Crystal & Space group & Method & Average electron effective mass [m_0] & lab value \\
\hline
rutile SnO2 & P42/mnm & revPBE+D3(BJ) & 0.14 & electron mass 0.3 m_e (density-of-states) \\